{"compound": "Tl3NpSn2S6", "space_group": "C2/m", "method": "r2SCAN+rVV10", "number of 6s electrons per thallium atom in filled states": 1.9, "DOS-weighted average of E − EF over occupied Tl 6s states [eV]": -4.76, "number of 6p electrons per thallium atom in filled states": 0.9, "number of 6d electrons per neptunium atom in filled states": 2.4, "number of 5f electrons per neptunium atom in filled states": 3.9, "DOS-weighted average of E − EF over occupied Np 5f states [eV]": -1.18}